monoclinic Y₄SbAsTe₂ (No. 10)
functional: r2SCAN+rVV10
ΔEf: -1.64 eV per atom

CrB (Pnma)
functional: r²SCAN
ΔEf: -0.39 eV per atom
observed: CrB (Cmcm): formation enthalpy -75.31 kJ/mol (298 K)

monoclinic NH₄V(NH₃)O(PO₄) (No. 4)
functional: r2SCAN+U+rVV10
ΔEf: -1.36 eV per atom

monoclinic Hf-Ni-Cu compound Hf₂Ni₃Cu₂ (No. 12)
functional: r²SCAN
ΔEf: -0.31 eV per atom

monoclinic lithium palladium plutonium oxide Li₄PdPuO₆ (No. 5)
functional: r²SCAN
ΔEf: -2.07 eV per atom

tetragonal Ti-Nb-Sn compound TiNbSn₄ (No. 140)
functional: r²SCAN
ΔEf: -0.14 eV per atom

orthorhombic nickel cobalt telluride Ni₂CoTe₄ (No. 74)
functional: r²SCAN
ΔEf: -0.21 eV per atom

K2TaVO6 (P4mm)
functional: r²SCAN
ΔEf: -2.67 eV per atom

tetragonal Co-Pd-Cu compound CoPd₄Cu (No. 123)
functional: r²SCAN
ΔEf: -0.05 eV per atom

orthorhombic Sr-Ca-Zn compound SrCa₂Zn (No. 62)
functional: r²SCAN
ΔEf: -0.11 eV per atom

orthorhombic Yb₃SiO (No. 62)
functional: r²SCAN
ΔEf: -1.64 eV per atom

orthorhombic Ti-Sn compound Ti₃Sn (No. 59)
functional: r²SCAN
ΔEf: -0.32 eV per atom

monoclinic Ti₆C₃P (No. 11)
functional: r²SCAN
ΔEf: -0.92 eV per atom

tetragonal strontium thallium hydride Sr₉Tl₄H (No. 87)
functional: r²SCAN
ΔEf: -0.41 eV per atom

C16H11NO2 (P-1)
functional: r2SCAN+rVV10
ΔEf: -0.10 eV per atom

hexagonal barium indium phosphide BaIn₂P₂ (No. 194)
functional: r2SCAN+rVV10
ΔEf: -0.76 eV per atom

trigonal barium cyanamide (No. 152)
functional: r²SCAN
ΔEf: -0.92 eV per atom
observed: BaCN2 (phase not stated): formation enthalpy -266.9 kJ/mol

LaIr2P2 (P4/nmm)
functional: r²SCAN
ΔEf: -1.13 eV per atom

monoclinic indium zirconium chloride InZrCl₅ (No. 15)
functional: r2SCAN+rVV10
ΔEf: -1.79 eV per atom

rhombohedral Y₈Ge₃PTe₄ (No. 166)
functional: r2SCAN+rVV10
ΔEf: -1.54 eV per atom

Rb3MoO3F3 (R3)
functional: r²SCAN
ΔEf: -2.66 eV per atom

orthorhombic PdAsS (No. 29)
functional: r²SCAN
ΔEf: -0.40 eV per atom

monoclinic cesium lutetium nickel selenide CsLuNiSe₃ (No. 11)
functional: r2SCAN+rVV10
ΔEf: -1.38 eV per atom

hexagonal scandium gold gallium carbide Sc₄AuGaC₂ (No. 187)
functional: r²SCAN
ΔEf: -0.67 eV per atom